Compound, Symmetry, Case, Method, Remark, Result
1T-Ta2CS2, -, -, PET-OMAD-S (machine-learned potential), doubtful: it includes the strain energy of another functional's geometry, formation energy -1.0 eV/atom
YNaSSe, No. 160, "I at the Se position (ISe), 1/7 substitution", PBEsol, -, substitution energy 1.1 eV